First-principles data

r²SCAN+rVV10 gives K₂ZrSe₃ (No. 63) an absolute value of the nuclear quadrupole coupling constant of zirconium of 13.0 MHz and a highest ν_NQR(Zr) of 3.51 MHz.